{"formula": "VSe2 (vanadium diselenide)", "sg": "R3m, No. 160", "case": "2D sheet, 3L", "xc": "r2SCAN+D3(BJ)", "largest local magnetic moment (spin contribution) [μ_B]": 1.109}
{"formula": "Zr3Ge2", "sg": "P4/mbm", "case": "Hf substituting for Zr (4-fold site), 1 in 18", "xc": "r2SCAN+D3(BJ)", "ΔE_sub [eV]": 0.17}
{"formula": "K2NiO2", "sg": "I4/mmm", "case": "(110) surface, 5.5 Å film", "xc": "hybrid DFT (HSE06)", "EA [eV]": 1.11}
{"formula": "Mg6Ir2Rh", "sg": "P-3m1", "case": "(0001) surface, 8.4 Å film", "xc": "vdW-DF2", "theoretical E_g [eV]": 0.00}
{"formula": "NiIn6Bi2", "sg": "P-62m, No. 189", "xc": "DFT (PBEsol)", "heat of formation [eV/atom]": -0.01}
{"formula": "Fe2CoNi3", "sg": "Cmmm", "case": "(010) surface, 5.2 Å film", "xc": "DFT (r2SCAN)", "net magnetization [Bohr magnetons per atom]": 1.71}
{"formula": "CaNi4Ga8", "sg": "C2/m, No. 12", "case": "Ge at the Ga position (site 3 of 4), 1 of 16 replaced", "xc": "DFT (LDA)", "remark": "doubtful: it includes the strain energy of another functional's geometry", "ΔE_sub [eV]": 0.56}
{"formula": "brucite-type H2CoO2", "case": "2D sheet, 1L", "xc": "rMGGAC", "near-E_F spin polarization [%]": -100, "largest local magnetic moment (spin contribution) [μ_B]": 2.763}
{"formula": "CaCu4Si3", "sg": "P4/mmm, No. 123", "case": "Bi at the Si position (5-fold site), 1 of 12 replaced", "xc": "hybrid DFT (HSE06)", "D(E) averaged from about 0.4 eV below to about 0.4 eV above E_F [states/eV per atom]": 0.270}
{"formula": "pyrite-type lead dioxide", "case": "P at the O position, 1 of 16 replaced", "xc": "DFT (PBEsol)", "theoretical occupied-unoccupied gap [eV]": 0.000}
{"formula": "Zr4GaGeC2", "sg": "P-6m2, No. 187", "case": "neutral vacant C site, 32-atom supercell, referenced to the pure elements", "xc": "DFT (r2SCAN)", "defect formation energy [eV]": 3.43}
{"formula": "Co2Pt", "sg": "I4/mmm, No. 139", "xc": "DFT (PBEsol)", "D(E) averaged from about 0.2 eV below to about 0.2 eV above E_F [states/eV per atom]": 0.890, "mean Fermi speed [10⁵ m/s]": 3.873, "near-E_F spin polarization [%]": -54.93, "largest local magnetic moment (spin contribution) [μ_B]": 1.769}